Simulation summary

optB88-vdW//r2SCAN+rVV10 gives the reaction [C4H9S]* + SiH2(NEt2)2 → NEt2* + [C4H9S]SiH2(NEt2) (SiH2(NEt2)2 = bis(diethylamino)silane) at a full inhibitor layer of butanethiol (bound by BuSH → C4H9S* + ½ H2; 5.9 per nm²) on clean Mo(110) (1.54 nm² surface unit cell) (remark: not checked against measurements; a structure isn't fully relaxed; from a constrained structure, not a true saddle) an E<sub>TS</sub> relative to the separated reactants of 6.66 eV and a ΔE‡ (from the adsorbed state) of 7.37 eV. HSE06 on r2SCAN geometries predicts that B-doped InGaZnO<sub>4</sub> (R3m, 25% of In sites substituted, 3.1×10²¹ cm⁻³) (non-SOC calculation, crystal with distinct Ga and Zn layers, ordered array of charge-neutral dopants, local symmetry C<sub>s</sub>, undoped lattice constants from r2SCAN) (remark: not checked against measurements; the host is distorted throughout the cell; other states lie between the host-like edges) has a theoretical gap between occupied and unoccupied bands of the doped supercell at the sampled k-points of 3.114 eV. ωB97M-V/C-PCM//B3LYP-D4 with no outer waters gives the solution-phase equilibrium C<sub>2</sub>H<sub>8</sub>N<sub>2</sub> + [Hg(H<sub>2</sub>O)<sub>6</sub>]²⁺ ⇌ [Hg(C<sub>2</sub>H<sub>8</sub>N<sub>2</sub>)(H<sub>2</sub>O)<sub>3</sub>]²⁺ + 3 H<sub>2</sub>O (solvent: water) (ligand, in any protonation state: ethylenediamine) (remark: the same calculation in ωB97M-V/SMD missed its lab check) a log K for binding at 25 °C of 19.1. PBEsol ΔSCF on r2SCAN+rVV10 geometries predicts that a C atom (in CH3; bonded to 3 H, and to Si of the surface) of reacted AlMe3 (split into C2H6Al (on O) and CH3 (on Si)) on dried amorphous SiO<sub>2</sub> surface with strained, exposed Si and a free OH density of 1.4 nm⁻² (adsorbed at a surface density of 0.69 × 10¹⁴ per cm²) (remark: not checked against measurements; one small patch, and a learned potential made the glass; the surface is metastable, as it has a lower form; other products may be lower) has a C 1s XPS chemical shift vs. gas-phase Al(CH3)3 (its C bonded to 3 H and Al) of 0.92 eV.